DFT results

Q: What does SevenNet-0 (machine-learned potential) give for Al<sub>2</sub>SbP (P-4m2, tetragonal)?
A: The mixing energy relative to AlP and AlSb in the F-43m structure is 68.59 meV atom⁻¹.